DFT results

C10H4Br4N2 (Cc), at 6 GPa / HISS / calculated bandgap energy 4.0 eV
K3VTe4 (I-43m) / DFT-HSE06 / ΔEf -0.8 eV/atom
Nb2MnIn (P4/mmm), -1.5% biaxial strain in the (001) plane / PBEsol+DMFT / maximum dynamically screened moment of a d shell in the paramagnetic state 0.316 Bohr magnetons / largest instantaneous d-shell magnetic moment 1.887 Bohr magnetons / quasiparticle mass enhancement 1.264
Pb₂TiO₄ (No. 139), under an applied pressure of 12 GPa / GW (G₀W₀@PBEsol) / calculated direct band gap 2.199 eV